Calculated properties

Task: estimate the HSE06 result for rhombohedral CdSnF6 [R-3].
Answer: theoretical electronic band gap 6.25 eV

Task: estimate the PBEsol result for V2CAs MAX phase.
Answer: ρ(300 K) for 8 nm × 8 nm wire 30.7 uOhm cm

Q: What does r2SCAN give for orthorhombic SrHg2 [Imma]?
A: The E_f is -0.56 eV atom⁻¹.

Task: estimate the r2SCAN result for orthorhombic PdAu2 [Cmcm].
Answer: volume 16.6 Å³/atom

Q: What does r²SCAN+rVV10 give for PbIn2Se4 [Cccm]?
A: The theoretical electronic band gap is 2.02 eV.

Task: estimate the HSE06 result for orthorhombic Sr3SnS4 [Fmm2].
Answer: theoretical electronic band gap 2.16 eV

Q: What does r2SCAN give for hexagonal LaPdIn [P-62m]?
A: The crystal density is 8.23 g cm⁻³, the energy above the convex hull of competing phases is -45 meV/atom, the crystal binding energy relative to isolated atoms is 4.36 eV atom⁻¹ and the Fermi-level density of states is 0.91 per eV per atom.

Q: What does PBEsol give for LiAu2Al2 [P-3m1]?
A: The resistivity ρ at 300 K is 7.9 uOhm cm.

Q: What does r2SCAN give for monoclinic Cu2As3P [Pc]?
A: The total magnetic moment per atom is 0.00 μB/atom.

Task: estimate the r2SCAN result for LiAlB4 [P6/mmm].
Answer: volume 8.6 Å³/atom

Task: estimate the r2SCAN result for orthorhombic Li2CaSiO4 [Pmn2_1].
Answer: r2SCAN electronic dielectric constant 2.82

Task: estimate the r2SCAN result for HfTiMo [P3m1].
Answer: volume 17.9 Å³/atom

Task: estimate the a calculation of masses (PBEsol's bands fitted to HSE06's, without spin-orbit coupling) result for Ca3PCl3 [Pm-3m].
Answer: assured electron density-of-states effective mass (HSE06) 1.26 m_e

Task: estimate the r2SCAN result for cubic LiPtCd2 [Fm-3m].
Answer: volume 17.1 Å³/atom

Task: estimate the HSE06 result for monoclinic RbCuZnI6 [P2].
Answer: theoretical minimum direct energy gap 1.66 eV

Task: estimate the HSE06 result for tetragonal Be2PdS3 [P4_2/mmc].
Answer: total magnetic moment per atom 0.00 μB/atom

Q: What does r²SCAN+rVV10 give for tetragonal Li7BaCd [P4/mmm]?
A: The crystal density is 2.17 g cm⁻³, the energy above the convex hull of competing phases is 52 meV/atom, the crystal binding energy relative to isolated atoms is 1.68 eV atom⁻¹ and the Fermi-level density of states is 0.58 per eV per atom.

Task: estimate the r2SCAN result for cubic Li2ScAl [Fm-3m].
Answer: volume 16.8 Å³/atom

Task: estimate the r²SCAN+rVV10 result for NaYS2 [R-3m].
Answer: crystal density 3.27 g cm⁻³, energy above the convex hull of competing phases -150 meV/atom and crystal binding energy relative to isolated atoms 5.06 eV atom⁻¹

Q: What does r2SCAN give for tetragonal NaAlSiS4 [I-4]?
A: The crystal density is 2.08 g cm⁻³, the energy above the convex hull of competing phases is 2 meV/atom and the crystal binding energy relative to isolated atoms is 4.16 eV atom⁻¹.

Q: What does HSE06 give for rock-salt TlBr [Fm-3m]?
A: The theoretical electronic band gap is 2.71 eV.
In experiments on TlBr (CsCl type, Pm-3m), the band gap is 2.7 eV (approximate).

Q: What does r2SCAN give for Heusler Cu2TiIn [Fm-3m]?
A: The current spin polarization (I_maj − I_min)/(I_maj + I_min) is 0.0 %, the ħω_p (minimum over directions) is 4.53 eV, the intraband plasma frequency maximised over crystal directions is 4.53 eV, the ρλ is 12.4 10⁻¹⁶ Ω m², the ρλ along the best axis is 12.4 10⁻¹⁶ Ω m² and the product of bulk resistivity and mean free path along the least favourable axis is 12.4 10⁻¹⁶ Ω m².

Q: What does r2SCAN give for rhombohedral Rb4BaBi2 [R3m]?
A: The total magnetic moment per atom is 0.00 μB/atom.

Q: What does r²SCAN+rVV10 give for InGaS2 [Pmn21]?
A: The total magnetic moment per atom is 0.00 μB/atom.

Task: estimate the a calculation of effective masses (r²SCAN on HSE06's structure, without spin-orbit coupling) result for hexagonal NaNbO2 [P6_3/mmc].
Answer: lowest hole effective mass in any crystal direction 0.58 m_e, effective hole mass m_h* along the direction of largest mass 1.34 m_e, valence-band DOS effective mass 0.74 m_e, splitting between the top two valence bands at the VBM 0.50 eV and closest approach in energy of the top valence band to the next lower band around the VBM 0.26 eV

Task: estimate the DD-r²SCANH with spin-orbit coupling result for Zn2(NH2)Br3 [Pc].
Answer: theoretical electronic band gap 5.84 eV

Q: What does r2SCAN give for shandite Co3InSnS2?
A: The theoretical minimum direct energy gap is 0.60 eV.

Q: What does r²SCAN+rVV10 give for monoclinic LiAs3O4Cl2 [Cc]?
A: The E_f is -1.38 eV atom⁻¹.

Task: estimate the r2SCAN result for hexagonal LiCdP [P6_3mc].
Answer: E_f -0.51 eV atom⁻¹

Task: estimate the HSE06 result for KAuTe2 [P4/mbm].
Answer: theoretical electronic band gap 1.21 eV

Q: What does r2SCAN give for tetragonal Ba4ZnSn2WO12 [P4/mmm]?
A: The volume is 13.9 Å³/atom.

Task: estimate the r2SCAN result for cubic NaBa2MnH6 [Fm-3m] (non-spin-polarized).
Answer: theoretical minimum direct energy gap 1.21 eV